Calculated properties

1. Ru(0001) with 1 ML of H in fcc sites, surface Ru atom (bonded to 2 H and 9 Ru; level with the adsorbate-free surface's top heavy atom; one of 3 alike) beside reacted Mo(NtBu)2(NMe2)2 (turned into C12H31MoN4 (with H from the slab, with no bond to the surface)), at a coverage of 0.63/nm²: r2SCAN+rVV10 (remark: other products may be lower) length of the Ru–H bond 1.88 Å, lower end of the Ru–Ru bond-length range 2.60 Å, Ru-Ru bond length (max) 2.73 Å